DFT results

* silver at a Σ5 coincidence-site-lattice symmetric tilt boundary in fcc Cu, (310) plane and [001] tilt axis, 1.24 at/nm² of solute: GGA-PBEsol (remark: the same calculation in r2SCAN missed its lab check) segregation energy at the most stable site, relative to the most stable site in bulk Cu (negative = bound) -0.77 eV